Calculated properties

Crystal & Symmetry & Case & Method & Remark & Result \\
\hline
baddeleyite (zirconia) & - & Mg_Zr-Cl_O pair, charge -2, spin 1/2, on the O site with 3 Zr at a mean 2.09 Å, about C1 symmetry, nucleus: Zr with 6 O at 2.12 to 2.29 Å and 1 Cl at 2.48 Å, with the most spin & DFT-HSE06 & not checked against measurements & ⁹¹Zr quadrupole coupling constant CQ -17.4 MHz; asymmetry of the EFG tensor 0.39 \\
ordered Hf0.5Zr0.5O2 & Pc, monoclinic & Si_Hf-Al_Hf pair, polar orthorhombic phase, Hf and Zr in alternate (001) planes, charge 0, spin 1/2, about C1 symmetry, nucleus: Zr with 7 O at 2.02 to 2.37 Å, 2.15 Å from the atom with the most spin & r2SCAN on HSE06 geometries & a lower, rearranged state exists & ⁹¹Zr quadrupole coupling constant CQ 33.8 MHz; spin density integrated over the atom's Voronoi cell -0.009 electrons \\